Calculated properties

- reduced-density amorphous InGaZnO4 (ρ = 5.53 g cm⁻³), O atom (bonded to 1 In, 1 Ga and 2 Zn; 3.33 Å from the defect) at interstitial H (charge -1; as H on metal; nearest metals Zn at 1.6 Å, Zn at 1.7 Å, In at 3.2 Å, In at 3.4 Å and Zn at 3.4 Å): r2SCAN (remark: such values missed their lab check; a learned potential made the glass; usually not the lowest form at this charge) NQCC C_Q for ¹⁷O 1.35 MHz, EFG tensor asymmetry 0.27